DFT results

We ran DFT (r2SCAN) on CuTi$_{2}$O$_{5}$ in C2/c (at 600 K) and found that its cutoff frequency for 50% of the phonon heat transport is 86 cm-1 and its cutoff frequency for 90% of the phonon heat transport is 406 cm-1.
We ran DFT (r2SCAN) on ZnSeF in C2 (at 300 K) and found that its third-order force as a percentage of the second-order force for classical thermal displacements is 25, its percent of heat-carrying phonon scattering due to four-phonon processes is 33 and its 100 × κ$_{C}$/(κ$_{P}$ + κ$_{C}$) is 5.
We ran DFT (r2SCAN) on MgTi$_{2}$O$_{5}$ in Cmc2$_{1}$ and found that its powder d$_{eff}$ is 2.01 pm/V, its maximum SHG coefficient d for parallel pump and harmonic polarizations is 4.73 pm/V and its Miller's ratio is 0.034 pm/V.
When Mo2TeSe3 in P3m1 is calculated with r2SCAN+rVV10 and r2SCAN, the C11 is 170 GPa, the C12 is 41.1 GPa, the C13 is 11.7 GPa, the C33 is 47.7 GPa, the C44 is 16.0 GPa and the C14 is 0.0 GPa.
We ran HSE06 + spin-orbit coupling on holes in InGa3N4 in Cm and found that its Seebeck coefficient S at room temperature and doping concentration 1e+18 cm⁻³ is 522 μV K⁻¹, its Seebeck coefficient S at room temperature and doping concentration 1e+19 cm⁻³ is 327 μV K⁻¹, its Seebeck coefficient S at room temperature and doping concentration 1e+20 cm⁻³ is 159 μV K⁻¹ and its Seebeck coefficient S at room temperature and doping concentration 1e+21 cm⁻³ is 82 μV K⁻¹.
We ran r2SCAN+U on MgFeGaO$_{4}$ in Imma (at 600 K) and found that its κ$_{ph}$ is 9.3 W/mK, its lattice thermal conductivity without isotope scattering is 9.4 W/mK, its lattice thermal conductivity at a grain size of 100 nm is 5.7 W/mK, its thermal diffusivity due to phonons is 2.6 mm²/s, its volumetric heat capacity at constant volume is 3.61 MJ/(m³ K) and its heat-capacity-weighted anharmonic phonon linewidth as a percentage of frequency is 3.7.
When holes in the valence band of RbSmO$_{2}$ in R$\bar{3}$m is calculated with hybrid DFT (HSE06), the Seebeck coefficient S at room temperature and doping concentration 1e+18 cm⁻³ is 782 μV K⁻¹, the Seebeck coefficient S at room temperature and doping concentration 1e+19 cm⁻³ is 584 μV K⁻¹, the Seebeck coefficient S at room temperature and doping concentration 1e+20 cm⁻³ is 387 μV K⁻¹ and the Seebeck coefficient S at room temperature and doping concentration 1e+21 cm⁻³ is 201 μV K⁻¹.
We ran r2SCAN + spin-orbit coupling on holes in the valence band of Ba$_{4}$Nb$_{2}$O$_{9}$ in P6$_{3}$/m (remark: The holes are so heavy that they may hop rather than move in bands, which the calculation assumes) and found that its Seebeck coefficient S at room temperature and doping concentration 1e+18 cm⁻³ is 764 μV K⁻¹, its Seebeck coefficient S at room temperature and doping concentration 1e+19 cm⁻³ is 566 μV K⁻¹, its Seebeck coefficient S at room temperature and doping concentration 1e+20 cm⁻³ is 367 μV K⁻¹ and its Seebeck coefficient S at room temperature and doping concentration 1e+21 cm⁻³ is 167 μV K⁻¹.
We ran HSE06 + spin-orbit coupling on holes in the valence band of SrMgH$_{4}$ in Cmc2$_{1}$ and found that its Seebeck coefficient S at T = 600 K and doping concentration 1e+18 cm⁻³ is 580 μV K⁻¹, its Seebeck coefficient S at T = 600 K and doping concentration 1e+19 cm⁻³ is 383 μV K⁻¹, its Seebeck coefficient S at T = 600 K and doping concentration 1e+20 cm⁻³ is 205 μV K⁻¹ and its Seebeck coefficient S at T = 600 K and doping concentration 1e+21 cm⁻³ is 93 μV K⁻¹.
When delafossite CoPdO$_{2}$ is calculated with r2SCAN+U, the temperature derivative of thermal pressure in the a direction at room temperature is 3.7 MPa/K, the thermal pressure coefficient along the b axis at room temperature is 3.7 MPa/K and the thermal pressure coefficient along the c axis at room temperature is 4.1 MPa/K.
When the Ag 3d core level of Pm$_{7}$AgCl$_{12}$ in R$\bar{3}$ (reference: silver, in space group 225) is calculated with DFT (r2SCAN), the E$_{B}$ referred to the Fermi level is 368.90 eV, the BE shift is 0.60 eV, the initial-state CLS is 1.10 eV and the core-level shift due to final-state effects is -0.49 eV.
When pyrite-type CuSe$_{2}$ is calculated with DFT (r2SCAN), the plasma frequency is 3.8 eV, the ⟨v_F²⟩^(1/2) is 0.43 ×10⁶ m/s, the N(E$_{F}$) for both spins is 0.58 per eV per atom, the electron-phonon coupling strength is 0.61, the electron–phonon transport coupling constant λ$_{tr}$ is 0.67 and the phonon energy at which the cumulative transport electron-phonon coupling reaches half its total is 11 meV. Experiment gives CuSe2 (phase not stated) a plasma energy of 5.4 eV (approximate, free-carrier part with interband transitions removed, reflectivity Drude-oscillator fit).
When MgMnF$_{5}$ in P$\bar{1}$ (at 300 K) is calculated with r2SCAN+U, the κ$_{L}$,a is 3.8 W/mK, the κ$_{lat}$ (b axis) is 3.9 W/mK and the LTC along the c-axis is 2.9 W/mK.
We ran HSE06 + spin-orbit coupling on electrons in MgZn(SO4)2 in P21/c and found that its Seebeck coefficient S at room temperature and doping concentration 1e+18 cm⁻³ is -414 μV K⁻¹, its Seebeck coefficient S at room temperature and doping concentration 1e+19 cm⁻³ is -222 μV K⁻¹ and its Seebeck coefficient S at room temperature and doping concentration 1e+20 cm⁻³ is -74 μV K⁻¹.
We ran r2SCAN+rVV10 on ZnIn$_{2}$Se$_{2}$S$_{2}$ in C2 (at 300 K) and found that its lattice contribution to the thermal conductivity along a within one grain of size 100 nm is 3.5 W/mK, its phonon thermal conductivity in the b direction inside one 100 nm grain is 3.1 W/mK and its c-axis κ$_{ph}$ within one 100 nm crystallite is 3.1 W/mK.
We ran DFT (r2SCAN) on Lu15ScO24 in C2 (remark: signs depend on the cell's orientation) and found that its e14 coefficient is -0.02 C/m², its e16 coefficient is 0.00 C/m², its e21 coefficient is -0.03 C/m², its e22 coefficient is -0.04 C/m², its e23 coefficient is -0.06 C/m² and its e25 coefficient is 0.00 C/m².